Calculated properties

Formula & Case & Method & Remark & Binding energy (positive if bound) relative to interstitial F 8.0 Å into the In0.5Ga0.5As (Fermi level at the VBM of In0.5Ga0.5As) [eV] & Binding energy (positive if bound) relative to interstitial F 8.0 Å into the In0.5Ga0.5As (Fermi level at mid-gap of In0.5Ga0.5As) [eV] & Binding energy (positive if bound) relative to interstitial F 8.0 Å into the In0.5Ga0.5As (Fermi level at the CBM of In0.5Ga0.5As) [eV] \\
\hline
Ga dangling bond (backed by three As) with added F near the interface of Al2O3 on In0.5Ga0.5As(110) & 0.8 Å into the In0.5Ga0.5As from interface 2, the lower (110) face of In0.5Ga0.5As against Al2O3 & HSE06 & one site in one model; the site was built around H, so may be tight; a lower structure may be missing; a nearby site is lower; a lower state of another sort isn't counted; not checked against measurements & 1.43 & 1.43 & 1.43 \\